1. Zr2MgIn (Pmmm): HISS (remark: without LO-TO splitting) highest optical phonon frequency at Γ 254 cm⁻¹
2. In3AsSb2 (P-4m2): DFT (r2SCAN) (remark: without LO-TO splitting) highest optical phonon frequency at Γ 204 cm⁻¹
3. MgHfIrAl (F-43m): BEEF-vdW (remark: without LO-TO splitting) highest optical phonon frequency at Γ 333 cm⁻¹
4. monoclinic AgF4Mg (P21/c, monoclinic): SevenNet-l3i5 (machine-learned potential) (remark: without LO-TO splitting) highest optical phonon frequency at Γ 446 cm⁻¹
5. SrLiSb (P-6m2), on the lattice of SrLiBi: DFT (r2SCAN) (remark: without LO-TO splitting) highest optical phonon frequency at Γ 352 cm⁻¹
6. chalcopyrite zinc silicon nitride: BEEF-vdW (remark: without LO-TO splitting) highest optical phonon frequency at Γ 861 cm⁻¹
7. rhombohedral nickel carbide, +2.4% equibiaxial strain in (0001): MACE-MPA-0 (machine-learned potential) (remark: without LO-TO splitting) highest optical phonon frequency at Γ 595 cm⁻¹
8. Mn2GaGe (I4mm): PET-OMat-S (machine-learned potential) (remark: without LO-TO splitting) highest optical phonon frequency at Γ 335 cm⁻¹
9. trigonal AlGa7S8 (P3m1, trigonal): PET-MAD-S 1.6+D3(BJ) (machine-learned potential) (remark: without LO-TO splitting) highest optical phonon frequency at Γ 446 cm⁻¹
10. orthorhombic strontium zinc oxide (SrZnO2) (Pnma, orthorhombic), under 8 GPa: rigid-ion Morse (force field) (remark: without LO-TO splitting) highest optical phonon frequency at Γ 794 cm⁻¹
11. rhombohedral F6FrOs (R-3m, rhombohedral): DFT (r2SCAN) (remark: without LO-TO splitting) highest optical phonon frequency at Γ 675 cm⁻¹
12. orthorhombic Ca2NiPdZn (Imm2, orthorhombic), under 20 GPa: DFT-PBEsol (remark: without LO-TO splitting) highest optical phonon frequency at Γ 305 cm⁻¹
13. tetragonal CdN2Si (I-42d, tetragonal): SOGGA (remark: without LO-TO splitting) highest optical phonon frequency at Γ 901 cm⁻¹
14. rhombohedral Hg2S5SeZn4 (R3m, rhombohedral), +2% equibiaxial strain in (0001): DFT-PBEsol (remark: without LO-TO splitting) highest optical phonon frequency at Γ 325 cm⁻¹
15. orthorhombic CdCu2S4Si (Pmn21, orthorhombic), +0.75% [010] uniaxial strain: DFT (r2SCAN) (remark: without LO-TO splitting) highest optical phonon frequency at Γ 517 cm⁻¹
16. orthorhombic Pd2Ta (Immm, orthorhombic), +1.2% equibiaxial strain in (001): hybrid DFT (HSE06) (remark: without LO-TO splitting) highest optical phonon frequency at Γ 210 cm⁻¹